Computed values

Compound & Space group & Theory & Formation energy [eV/atom] & measured \\
\hline
NaBS2O8 & P1 & r2SCAN & -1.7 & - \\
FeTiO3 & C2 & r2SCAN+U & -2.5 & FeTiO3 (trigonal, R-3): formation enthalpy = -1235 kJ/mol (298 K) \\
NaFe$_{2}$TiO$_{6}$ & C2, monoclinic & r2SCAN & -2.0 & - \\
Co$_{2}$Ni$_{2}$PtBe & P4/mmm, tetragonal & r2SCAN & -0.1 & - \\